Computed values

When Li14Mn2O9 [P-3] (+2% biaxial strain in the (0001) plane) is calculated with PBEsol+U, the magnetic moment per atom is 0.40 μ_B/atom.